Relaxed structures from a DFT study of As on Ga's site at the Ga core of the Lomer edge dislocation in GaP (F-43m)

They can include metastable forms and reference structures, such as a clean host or a free molecule. Learned potentials proposed many of the starting structures, and made any amorphous part.

The defect in the dipole's cell (AsGa279P280, charge -2), relaxed in r2SCAN:
560
Lattice="19.1433 -19.3605 -1.9294 19.1434 19.3605 1.9258 0 0 15.4207" pbc="T T T"
Ga 19.146 -17.297 -0.002
P 21.162 -15.916 -0.002
P 17.364 -15.841 -0.002
Ga 19.653 -11.754 0.001
Ga 23.474 -11.801 0.004
Ga 15.902 -11.663 0
Ga 12.141 -11.506 0
P 25.468 -10.454 0.008
P 21.587 -10.374 0.003
P 14.07 -10.252 0
P 17.813 -10.324 0.001
P 10.205 -10.245 0
Ga 8.295 -6.396 0
Ga 12.123 -6.404 -0.001
Ga 15.883 -6.304 0.001
Ga 19.621 -6.225 0.002
Ga 23.478 -6.211 0
Ga 27.4 -6.166 -0.001
Ga 31.313 -6.17 -0.003
P 10.213 -5.145 0
P 6.462 -5.002 -0.004
P 13.964 -5.017 0.002
P 17.685 -4.852 0.005
P 21.497 -4.833 0.001
P 25.386 -4.787 0
P 33.328 -4.787 -0.004
P 29.359 -4.718 -0.002
Ga 8.995 -1.121 -0.025
Ga 11.434 -1.147 -0.042
Ga 15.223 -0.855 0.009
Ga 5.299 -0.773 0.001
Ga 1.437 -0.711 0.002
Ga 19.025 -0.732 0.003
Ga 22.888 -0.676 0
Ga 35.839 -0.67 -0.003
Ga 26.799 -0.592 -0.002
Ga 31.913 -0.589 -0.002
P 18.768 -18.644 1.926
Ga 17.587 -14.49 1.927
Ga 21.383 -14.55 1.925
P 23.394 -13.205 1.925
P 19.542 -13.12 1.927
P 15.83 -12.985 1.927
Ga 10.206 -8.954 1.927
Ga 14.065 -8.96 1.928
Ga 17.826 -8.987 1.929
Ga 21.608 -8.99 1.931
Ga 25.481 -9.036 1.933
P 8.275 -7.687 1.928
P 12.14 -7.692 1.928
P 15.947 -7.617 1.929
P 19.698 -7.589 1.931
P 23.54 -7.611 1.932
P 27.419 -7.6 1.927
Ga 10.22 -3.837 1.908
Ga 6.584 -3.684 1.919
Ga 13.845 -3.699 1.922
Ga 17.512 -3.498 1.936
Ga 21.329 -3.456 1.928
Ga 25.268 -3.381 1.927
Ga 33.45 -3.381 1.924
Ga 29.357 -3.267 1.921
P 8.461 -2.387 1.904
P 11.984 -2.38 1.905
P 15.544 -2.155 1.949
P 4.903 -2.12 1.925
P 19.327 -2.075 1.933
P 23.186 -2.041 1.929
P 35.533 -2.038 1.925
P 27.186 -1.935 1.926
P 31.53 -1.935 1.925
Ga 7.83 1.823 1.915
Ga 12.566 1.846 1.897
Ga 3.861 2.015 1.926
Ga 16.566 2.002 1.926
Ga 20.421 2.058 1.926
Ga 24.165 2.127 1.926
Ga 34.535 2.127 1.926
Ga 27.698 2.557 1.928
Ga 31 2.557 1.925
P 10.187 2.973 1.897
P 5.965 3.33 1.925
P 14.448 3.315 1.924
P 18.398 3.438 1.927
P 22.193 3.524 1.925
P 25.76 3.773 1.926
P 32.938 3.772 1.925
P 29.349 4.11 1.926
Ga 8.233 7.424 1.936
Ga 12.135 7.364 1.903
Ga 16.06 7.533 1.919
Ga 19.897 7.606 1.926
Ga 23.652 7.701 1.926
Ga 27.412 7.856 1.926
P 10.202 8.847 1.923
P 14.057 8.863 1.919
P 17.951 8.97 1.922
P 21.738 9.037 1.926
P 25.485 9.112 1.926
Ga 16.088 13.145 1.926
Ga 19.952 13.144 1.926
Ga 23.686 13.069 1.924
P 18.072 14.53 1.926
P 21.89 14.526 1.925
Ga 8.302 -6.386 3.849
P 10.214 -5.123 3.841
P 6.463 -4.998 3.847
P 13 0.519 3.835
Ga 10.2 4.427 3.84
P 12.164 5.941 3.849
P 8.239 5.954 3.85
Ga 19.152 -17.297 3.853
P 21.17 -15.916 3.853
P 17.367 -15.842 3.854
Ga 19.659 -11.757 3.854
Ga 23.489 -11.812 3.853
Ga 15.904 -11.663 3.855
Ga 12.141 -11.506 3.855
P 25.49 -10.477 3.852
P 21.599 -10.383 3.854
P 14.071 -10.252 3.855
P 17.817 -10.327 3.855
P 10.205 -10.244 3.855
Ga 12.117 -6.395 3.851
Ga 15.874 -6.297 3.853
Ga 19.613 -6.22 3.858
Ga 23.472 -6.204 3.854
Ga 27.401 -6.161 3.853
Ga 31.313 -6.166 3.852
P 13.956 -5.008 3.852
P 17.676 -4.846 3.862
P 21.489 -4.828 3.856
P 25.383 -4.785 3.855
P 33.329 -4.787 3.852
P 29.359 -4.708 3.852
Ga 8.992 -1.171 3.851
Ga 11.416 -1.172 3.852
Ga 5.306 -0.784 3.854
Ga 15.111 -0.786 3.853
Ga 1.447 -0.71 3.855
Ga 18.979 -0.714 3.854
Ga 22.868 -0.671 3.854
Ga 35.844 -0.668 3.852
Ga 26.786 -0.594 3.853
Ga 31.917 -0.591 3.853
P 7.408 0.518 3.853
P 3.5 0.67 3.855
P 16.918 0.664 3.856
P 20.798 0.714 3.855
P 24.663 0.81 3.853
P 34.042 0.806 3.853
P 28.233 1.282 3.855
P 30.466 1.282 3.851
Ga 6.139 4.71 3.852
Ga 14.266 4.705 3.854
Ga 18.174 4.807 3.854
Ga 21.968 4.874 3.853
Ga 25.66 5.092 3.854
Ga 33.038 5.091 3.853
Ga 29.349 5.355 3.853
P 16.158 6.144 3.852
P 20.011 6.242 3.853
P 23.725 6.379 3.854
P 27.42 6.574 3.853
P 31.278 6.573 3.853
Ga 10.211 10.294 3.852
Ga 14.067 10.299 3.85
Ga 17.945 10.362 3.851
Ga 21.733 10.377 3.853
Ga 25.492 10.406 3.854
P 16.011 11.735 3.852
P 12.146 11.756 3.854
P 19.858 11.771 3.852
P 23.613 11.75 3.852
Ga 18.248 15.907 3.855
Ga 22.077 15.885 3.854
P 20.252 17.296 3.855
P 18.768 -18.645 5.78
Ga 17.588 -14.49 5.781
Ga 21.384 -14.55 5.78
P 23.395 -13.206 5.78
P 19.543 -13.12 5.781
P 15.83 -12.986 5.781
Ga 10.205 -8.95 5.782
Ga 14.061 -8.955 5.781
Ga 17.822 -8.985 5.78
Ga 21.608 -8.992 5.778
Ga 25.481 -9.035 5.772
P 8.28 -7.674 5.782
P 12.137 -7.684 5.781
P 15.942 -7.613 5.781
P 19.697 -7.591 5.779
P 23.539 -7.612 5.776
P 27.42 -7.6 5.779
Ga 10.211 -3.86 5.782
Ga 6.574 -3.697 5.782
Ga 13.841 -3.702 5.782
Ga 17.486 -3.477 5.781
Ga 21.316 -3.45 5.781
Ga 25.263 -3.379 5.782
Ga 33.45 -3.379 5.78
Ga 29.355 -3.267 5.785
P 8.452 -2.411 5.782
P 11.97 -2.408 5.782
P 4.905 -2.123 5.782
P 15.509 -2.124 5.781
P 19.308 -2.065 5.781
P 23.176 -2.038 5.782
P 35.535 -2.037 5.779
P 27.181 -1.934 5.781
P 31.53 -1.934 5.781
Ga 7.842 1.831 5.782
Ga 12.556 1.836 5.781
Ga 3.869 2.016 5.783
Ga 16.546 2.015 5.781
Ga 20.411 2.062 5.781
Ga 24.161 2.128 5.78
Ga 34.538 2.127 5.78
Ga 27.698 2.557 5.781
Ga 30.999 2.557 5.777
P 10.201 2.972 5.782
P 5.975 3.33 5.782
P 14.434 3.321 5.781
P 18.389 3.44 5.782
P 22.188 3.523 5.782
P 25.759 3.772 5.781
P 32.939 3.771 5.78
P 29.349 4.11 5.78
Ga 8.266 7.39 5.782
Ga 12.143 7.387 5.782
Ga 16.067 7.54 5.782
Ga 19.897 7.606 5.781
Ga 23.653 7.702 5.782
Ga 27.413 7.856 5.781
P 10.207 8.85 5.782
P 14.066 8.871 5.782
P 17.956 8.975 5.78
P 21.739 9.037 5.781
P 25.486 9.114 5.783
Ga 16.086 13.142 5.782
Ga 19.951 13.141 5.781
Ga 23.688 13.07 5.777
P 18.071 14.527 5.782
P 21.889 14.524 5.78
Ga 19.146 -17.298 7.708
P 21.162 -15.916 7.707
P 17.364 -15.842 7.708
Ga 19.652 -11.755 7.706
Ga 23.475 -11.802 7.702
Ga 15.9 -11.662 7.707
Ga 12.139 -11.505 7.708
P 25.468 -10.455 7.696
P 21.588 -10.376 7.704
P 14.068 -10.251 7.707
P 17.811 -10.325 7.706
P 10.205 -10.243 7.708
Ga 8.302 -6.387 7.715
Ga 12.118 -6.396 7.711
Ga 15.875 -6.298 7.709
Ga 19.615 -6.223 7.704
Ga 23.475 -6.211 7.705
Ga 27.398 -6.166 7.708
Ga 31.312 -6.17 7.709
P 10.215 -5.125 7.722
P 6.463 -4.999 7.716
P 13.957 -5.008 7.711
P 17.677 -4.847 7.699
P 21.492 -4.832 7.704
P 25.383 -4.787 7.707
P 33.327 -4.787 7.706
P 29.358 -4.719 7.709
Ga 8.992 -1.17 7.712
Ga 11.416 -1.172 7.712
Ga 5.306 -0.784 7.71
Ga 15.111 -0.787 7.71
Ga 1.447 -0.71 7.71
Ga 18.979 -0.715 7.708
Ga 22.869 -0.671 7.709
Ga 35.844 -0.669 7.706
Ga 26.791 -0.591 7.707
Ga 31.915 -0.589 7.707
P 7.408 0.519 7.711
P 13 0.519 7.728
P 3.5 0.67 7.711
P 16.918 0.663 7.705
P 20.798 0.714 7.708
P 24.665 0.808 7.708
P 34.041 0.804 7.707
P 28.233 1.286 7.709
P 30.467 1.285 7.706
Ga 10.2 4.426 7.724
Ga 6.139 4.71 7.713
Ga 14.265 4.706 7.709
Ga 18.173 4.807 7.71
Ga 21.965 4.875 7.708
Ga 25.659 5.092 7.708
Ga 33.038 5.09 7.707
Ga 29.348 5.353 7.708
P 12.163 5.941 7.714
P 8.24 5.953 7.715
P 16.157 6.144 7.712
P 20.009 6.244 7.708
P 23.724 6.378 7.708
P 27.42 6.574 7.708
P 31.277 6.572 7.707
Ga 10.211 10.294 7.713
Ga 14.067 10.299 7.714
Ga 17.947 10.361 7.711
Ga 21.736 10.379 7.708
Ga 25.497 10.413 7.707
P 16.012 11.734 7.711
P 12.146 11.756 7.71
P 19.859 11.771 7.71
P 23.616 11.755 7.708
Ga 18.249 15.908 7.709
Ga 22.077 15.883 7.708
P 20.255 17.297 7.708
P 18.757 -18.647 9.634
Ga 17.576 -14.491 9.636
Ga 21.361 -14.547 9.634
P 23.362 -13.19 9.628
P 19.526 -13.115 9.634
P 15.823 -12.983 9.635
Ga 10.206 -8.955 9.637
Ga 14.065 -8.96 9.636
Ga 17.825 -8.988 9.634
Ga 21.607 -8.992 9.634
Ga 25.48 -9.038 9.633
P 8.275 -7.687 9.637
P 12.14 -7.692 9.636
P 15.946 -7.617 9.634
P 19.697 -7.589 9.632
P 23.539 -7.613 9.634
P 27.416 -7.599 9.636
Ga 6.584 -3.684 9.646
Ga 13.845 -3.7 9.641
Ga 17.512 -3.499 9.626
Ga 21.33 -3.458 9.632
Ga 25.267 -3.382 9.634
Ga 33.45 -3.38 9.633
Ga 29.356 -3.267 9.631
P 15.544 -2.155 9.614
P 4.904 -2.12 9.64
P 19.327 -2.076 9.628
P 23.185 -2.041 9.634
P 35.533 -2.037 9.633
P 27.185 -1.935 9.634
P 31.53 -1.935 9.634
Ga 7.83 1.824 9.65
Ga 3.861 2.015 9.64
Ga 16.566 2.002 9.635
Ga 20.421 2.058 9.637
Ga 24.165 2.127 9.636
Ga 34.535 2.127 9.635
Ga 27.698 2.556 9.638
Ga 31 2.557 9.634
P 5.965 3.33 9.64
P 14.448 3.315 9.638
P 18.398 3.438 9.636
P 22.193 3.524 9.634
P 25.76 3.773 9.635
P 32.938 3.771 9.634
P 29.349 4.109 9.636
Ga 8.233 7.424 9.628
Ga 16.06 7.533 9.644
Ga 19.898 7.607 9.636
Ga 23.653 7.703 9.634
Ga 27.412 7.857 9.634
P 10.203 8.847 9.641
P 14.057 8.863 9.646
P 17.952 8.97 9.64
P 21.74 9.038 9.635
P 25.486 9.115 9.633
Ga 16.088 13.145 9.637
Ga 19.952 13.143 9.636
Ga 23.689 13.07 9.639
P 18.072 14.529 9.636
P 21.89 14.525 9.636
Ga 10.22 -3.839 9.654
P 8.462 -2.387 9.658
P 11.985 -2.381 9.658
Ga 12.567 1.846 9.666
P 10.187 2.972 9.667
Ga 12.135 7.364 9.661
P 16.987 0.639 11.548
P 8.175 6.002 11.543
Ga 19.115 -17.297 11.563
P 21.104 -15.907 11.563
P 17.34 -15.84 11.565
Ga 19.652 -11.755 11.564
Ga 23.473 -11.806 11.563
Ga 15.901 -11.663 11.564
Ga 12.14 -11.506 11.565
P 25.47 -10.463 11.562
P 21.587 -10.376 11.563
P 14.069 -10.252 11.564
P 17.812 -10.325 11.563
P 10.205 -10.245 11.565
Ga 8.296 -6.396 11.564
Ga 12.122 -6.404 11.564
Ga 15.883 -6.304 11.562
Ga 19.62 -6.226 11.561
Ga 23.477 -6.211 11.562
Ga 27.399 -6.161 11.563
Ga 31.312 -6.164 11.562
P 10.213 -5.144 11.564
P 6.462 -5.002 11.568
P 13.964 -5.018 11.561
P 17.684 -4.852 11.558
P 21.496 -4.833 11.561
P 25.384 -4.785 11.563
P 33.328 -4.785 11.562
P 29.357 -4.707 11.563
Ga 8.995 -1.122 11.588
Ga 11.434 -1.147 11.605
Ga 15.223 -0.854 11.553
Ga 5.3 -0.773 11.564
Ga 1.438 -0.71 11.564
Ga 19.025 -0.733 11.558
Ga 22.887 -0.676 11.563
Ga 35.84 -0.669 11.561
Ga 26.794 -0.596 11.563
Ga 31.915 -0.591 11.563
P 13.16 0.449 11.579
P 7.374 0.538 11.589
P 3.48 0.667 11.565
P 20.83 0.708 11.561
P 24.679 0.807 11.561
P 34.036 0.804 11.561
P 28.236 1.283 11.565
P 30.468 1.283 11.561
Ga 10.052 4.434 11.615
Ga 6.093 4.725 11.564
Ga 14.261 4.68 11.567
Ga 18.185 4.802 11.564
Ga 21.974 4.872 11.563
Ga 25.661 5.093 11.562
Ga 33.033 5.091 11.562
Ga 29.347 5.356 11.562
P 12.127 5.895 11.59
P 16.154 6.128 11.577
P 20.015 6.243 11.562
P 23.727 6.38 11.562
P 27.42 6.576 11.562
P 31.275 6.575 11.562
Ga 10.205 10.295 11.567
Ga 14.067 10.303 11.568
Ga 17.946 10.365 11.564
Ga 21.733 10.377 11.564
Ga 25.492 10.405 11.563
P 16.012 11.737 11.565
P 12.144 11.756 11.567
P 19.859 11.772 11.564
P 23.613 11.75 11.564
Ga 18.249 15.908 11.563
Ga 22.078 15.885 11.563
P 20.253 17.296 11.563
P 18.756 -18.647 13.492
Ga 17.577 -14.49 13.492
Ga 21.361 -14.547 13.492
P 23.362 -13.189 13.498
P 19.528 -13.114 13.494
P 15.823 -12.983 13.492
Ga 10.206 -8.955 13.493
Ga 14.067 -8.96 13.492
Ga 17.826 -8.988 13.492
Ga 21.607 -8.992 13.493
Ga 25.481 -9.038 13.492
P 8.275 -7.687 13.493
P 12.141 -7.693 13.492
P 15.947 -7.616 13.492
P 19.698 -7.589 13.492
P 23.54 -7.613 13.492
P 27.417 -7.599 13.49
Ga 10.211 -3.869 13.493
Ga 6.579 -3.685 13.492
Ga 13.861 -3.717 13.492
Ga 17.526 -3.509 13.492
Ga 21.336 -3.46 13.492
Ga 25.27 -3.383 13.493
Ga 33.45 -3.379 13.49
Ga 29.357 -3.268 13.495
P 8.466 -2.404 13.492
P 11.982 -2.433 13.492
P 15.561 -2.173 13.492
P 4.903 -2.118 13.493
P 19.336 -2.08 13.491
P 23.191 -2.043 13.492
P 35.533 -2.037 13.489
P 27.188 -1.936 13.491
P 31.53 -1.935 13.491
As 12.789 1.797 13.491
Ga 3.785 2.026 13.493
Ga 7.688 1.951 13.492
Ga 16.706 1.959 13.49
Ga 20.467 2.052 13.492
Ga 24.186 2.124 13.49
Ga 34.521 2.125 13.49
Ga 27.705 2.557 13.491
Ga 30.997 2.558 13.488
P 9.809 3.037 13.492
P 14.648 3.252 13.492
P 5.813 3.362 13.493
P 18.472 3.444 13.492
P 22.224 3.525 13.491
P 25.771 3.776 13.491
P 32.931 3.773 13.49
P 29.35 4.113 13.49
Ga 8.236 7.41 13.492
Ga 12.136 7.371 13.492
Ga 16.063 7.541 13.492
Ga 19.896 7.605 13.491
Ga 23.652 7.701 13.491
Ga 27.412 7.856 13.491
P 10.2 8.846 13.492
P 14.059 8.866 13.493
P 17.954 8.974 13.491
P 21.738 9.036 13.491
P 25.484 9.112 13.491
Ga 16.088 13.146 13.492
Ga 19.952 13.144 13.492
Ga 23.686 13.069 13.492
P 18.072 14.53 13.492
P 21.89 14.526 13.492
P 13.16 0.449 15.404
P 7.373 0.538 15.396
P 16.987 0.639 15.433
P 3.479 0.667 15.421
P 20.83 0.708 15.423
P 24.681 0.805 15.42
P 34.035 0.802 15.42
P 28.236 1.287 15.42
P 30.469 1.286 15.417
Ga 10.052 4.434 15.369
Ga 6.093 4.725 15.421
Ga 14.26 4.681 15.416
Ga 18.184 4.802 15.42
Ga 21.97 4.873 15.418
Ga 25.66 5.092 15.419
Ga 33.033 5.091 15.418
Ga 29.347 5.354 15.419
P 12.126 5.896 15.394
P 8.175 6.002 15.442
P 16.153 6.128 15.408
P 20.013 6.244 15.419
P 23.726 6.379 15.42
P 27.42 6.575 15.419
P 31.275 6.574 15.419
Ga 10.206 10.295 15.417
Ga 14.068 10.303 15.417
Ga 17.947 10.365 15.418
Ga 21.733 10.377 15.419
Ga 25.492 10.405 15.418
P 16.012 11.737 15.419
P 23.613 11.75 15.418
P 12.144 11.756 15.418
P 19.859 11.772 15.419
Ga 18.249 15.91 15.42
Ga 22.079 15.888 15.419
P 20.252 17.297 15.419
